First-principles data

* bare β-Si3N4 (10-10) surface, Si atom (in SiH3; bonded to 3 H, and to N of the surface) of reacted SiH4 (split into SiH3 (on N) and H (on Si)), coverage 0.76 × 10¹⁴ cm⁻²: HSE06 ΔSCF on r2SCAN+rVV10 geometries (remark: its lab check passed, but had no case like this; other products may be lower) binding energy Eb of the silicon 2p3/2 level with respect to the vacuum level of the surface without adsorbates (calibrated to one measured line) 106.54 eV, Si 2p3/2 binding energy shift relative to the substrate peak -0.89 eV